Calculations on CdZn7Se8 (space group No. 216) with an independent-particle absorption spectrum (r²SCAN, shifted to HSE06's gap) yield a calculated energy of the absorption threshold above the fundamental gap of 0.03 eV. Calculations on alpha-PbO2-type magnesium hydride with r2SCAN meta-GGA yield a mass per unit volume of 1.47 g/cm3, a decomposition energy (negative if stable) of -263 meV/atom and an energy of cohesion of 2.39 eV per atom. As measured, MgH2 (P42/mnm) has a density of 1.45 g/cm³ and a cohesive energy of 2.27 eV per atom. Calculations on La3Au8Al3 (space group No. 12) with isotropic Eliashberg theory in r²SCAN yield an isotropic Eliashberg Tc of 0.7 K. With r2SCAN meta-GGA, we obtain for Zr12Tl3Sn(102) surface (space group No. 47) a γ_surf of 1.7 J/m^2. Calculations on 1T-platinum ditelluride with phonons alone in r²SCAN, at 300 K (remark: relaxed again to a c axis 7% longer than its try's) yield a mean free path of conduction electrons at 300 K with the r2SCAN meta-GGA of 8.1 nm. Calculations on Er3O4Cl (space group No. 63) with r2SCAN meta-GGA yield a static εr of 18. With harmonic phonons in HSE06 (as a correction to r²SCAN's), we obtain for sapphire (aluminium oxide) an average phonon frequency (HSE06) of 502 cm⁻¹, a vibrational zero-point energy (ZPE) with the HSE06 hybrid functional of 93.4 meV/atom, a lowest phonon frequency at cell-doubling wavevectors (HSE06, negative if imaginary) of 222 cm⁻¹, a HSE06 maximum phonon frequency ω_max of 906 cm⁻¹, a per-axis RMS thermal displacement of O atoms at 0 K from HSE06 of 0.0469 Å and a ⟨F⟩_O (HSE06) of 306 N/m. Calculations on Y3FeAl3Si2 (space group No. 189) with r2SCAN meta-GGA yield a mean atomic volume of 19 Å3/atom. Calculations on BaSr2Ti2O7 (space group No. 139) with HSE06 hybrid DFT yield a calculated minimum direct energy gap of 3.55 eV. Calculations on K2TlGdI6 (space group No. 146) with r²SCAN+rVV10 yield a modulus of rigidity (G) of 3 GPa and an E-modulus of 9 GPa. With r2SCAN meta-GGA, we obtain for CdWN2 (space group No. 194) a modulus of rigidity (G) of 66 GPa and an E-modulus of 178 GPa. Calculations on CuMnVO4 (space group No. 63) with r2SCAN meta-GGA yield a formation energy of -2.0 eV per atom. With r²SCANh, we obtain for scandium tungstate (space group No. 60) a calculated bandgap energy of 5.5 eV. Calculations on AlSiO3 (space group P-31m) with Boltzmann equation in r²SCAN yield a coherence fraction κC/(κP + κC) at 300 K from r2SCAN BTE calculations of 1.02 %, a max-to-min anisotropy ratio of the phonon thermal conductivity at 300 K from r²SCAN BTE calculations of 1.50, a r2SCAN BTE phonon thermal conductivity κph in the direction of poorest heat conduction at 300 K of 45.72 W/(m·K), a mean relative spectral width of the phonon modes at 300 K from Boltzmann transport theory at the r²SCAN level of 0.54 % and a r2SCAN direction-averaged lattice thermal conductivity κL at 300 K of 61.0 W/(m·K). Calculations on the (001) surface of Ta2Ge (space group Pnma) with r2SCAN meta-GGA yield a work function Φ of 4.4 eV. Calculations on CdBeSe2 (space group No. 122) (temperature: 300) with Boltzmann equation in r²SCAN yield a r2SCAN direction-averaged lattice thermal conductivity κL at 300 K of 7.2 W/(m·K), a r2SCAN BTE phonon thermal conductivity κph in the direction of poorest heat conduction at 300 K of 6.28 W/(m·K), a max-to-min anisotropy ratio of the phonon thermal conductivity at 300 K from r²SCAN BTE calculations of 1.22, a mean relative spectral width of the phonon modes at 300 K from Boltzmann transport theory at the r²SCAN level of 0.92 % and a coherence fraction κC/(κP + κC) at 300 K from r2SCAN BTE calculations of 1.54 %. Calculations on La4GeP2 (space group I-42d) with r²SCAN, from the optical spectrum yield a plasma frequency of the conduction electrons of 2.09 eV. Calculations on LiMnVO4 (space group No. 91) (temperature: 300, grain: 50, mass of: Li, mass: 1.0) with Boltzmann equation in the hybrid HSE06, with Li's mass set to 1 (remark: without scattering by spins) yield an average κL at 300 K (HSE06 BTE, one element's mass modified) of 3.07 W/(m·K), a lattice thermal conductivity along the most conductive direction at 300 K from the Boltzmann transport equation (HSE06, atomic mass of one element changed) of 3.25 W/(m·K), a lattice thermal conductivity along the least conductive direction at 300 K (BTE, HSE06, atomic mass of one element changed) of 2.98 W/(m·K), a lattice thermal conductivity anisotropy ratio κ_max/κ_min at 300 K (BTE, HSE06, one element's mass changed) of 1.09, an average isotopically pure lattice thermal conductivity at 300 K (BTE, HSE06, atomic mass of one element changed) of 3.07 W/(m·K) and a HSE06 phonon BTE thermal conductivity in the a direction at 300 K with a modified mass for one atomic species of 2.98 W/(m·K). With r²SCAN+D4, we obtain for Bi2Sb2Se3 (space group R-3m) a modulus of rigidity (G) of 18 GPa and an E-modulus of 45 GPa. With r²SCAN with independent particles and HSEsol's gap, at long wavelengths, we obtain for CdAlSbTe (space group No. 31) (gap: own, wavelength: 589, thickness: 500) a static refractive index in the independent-particle approximation of 2.944 and a zero-frequency birefringence at the independent-particle level of 0.044. Calculations on LaSbTe (space group Pnma) with r2SCAN meta-GGA yield an electron-phonon coupling strength calculated with r2SCAN for 0.1 added electrons per atom of 0.24, an Allen-Dynes logarithmic average frequency ωln for n-type doping of 0.1 carriers per atom, calculated with r2SCAN of 9.3 meV, a r2SCAN superconducting transition temperature from anisotropic theory with 0.1 added electrons per atom of 0.0 K and a r2SCAN superconducting Tc for n-type doping of 0.1 electrons/atom of 0.0 K. With r²SCAN+rVV10, we obtain for LiTlS (space group No. 129) a net spin moment of 0.0 μ_B/atom. With r2SCAN meta-GGA, we obtain for BeCdSn2P4 (space group No. 82) a mass per unit volume of 4.44 g/cm3, a decomposition energy (negative if stable) of 28 meV/atom and an energy of cohesion of 3.33 eV per atom. Calculations on Ru3Ir (space group No. 194) with r2SCAN meta-GGA yield a mass per unit volume of 15.07 g/cm3, a decomposition energy (negative if stable) of -11 meV/atom, an energy of cohesion of 6.55 eV per atom and a DOS at EF of 0.74 per eV per atom.